DFT results

Within r²SCAN, the (011) surface of calcium-ferrite-type CaGa2O4 (Pnma) is found to have a surface energy of 1.50 J/m2.

Within HSE06, Li8Bi2Te (#139) is found to have a calculated band gap of 1.22 eV.